Computed values

trigonal InNi2PdSb in P3m1, No. 156 was studied in DFT (PBEsol), where its minimum optical phonon frequency ω_min at the Γ point (imaginary modes negative) equals 88.81 cm-1.

Within hybrid DFT (HSE06), the (010) surface of NaHgSe in C2/m (8.0 Å film) is found to have an electron affinity of 2.76 eV.

tetragonal MnTi2Zr in P4/mmm, No. 123 was studied in DFT (PBEsol), where its minimum optical phonon frequency ω_min at the Γ point (imaginary modes negative) equals 113.7 cm-1.

Within r2SCAN+D3(BJ)-ATM, a Sr substitutional on Ta in rhombohedral Ba2LaO6Ta in R-3, No. 148 (1 in 4) is found to have a substitution energy of 9.76 eV.

the tetragonal CuHfNi2 (100) surface in I4/mmm, No. 139 (7.5 Å film) was studied in DFT (r2SCAN), where its E_vac − E_F equals 4.20 eV.

A Cl substitutional on Se in rhombohedral ordered PbS0.25Se0.25Te0.5 in R-3m, No. 166 (1 in 4) was studied in DFT (r2SCAN), where its unit cell dimension a equals 4.487 Å, its lattice constant c equals 43.21 Å, its mean dopant–neighbour distance over the 6 closest atoms equals 3.185 Å and its lattice volume change on a per-atom basis equals 0.365 %.

tetragonal CaCuMg in P4/nmm, No. 129 was studied in r2SCAN+SOC, where its DOS within ~0.4 eV of E_F equals 0.539 states/eV per atom.

HfS2Cl2 in C2/m was studied in vdW-DF3-opt2, where its harmonic average of the effective mass of holes over crystal directions equals 2.573 m0.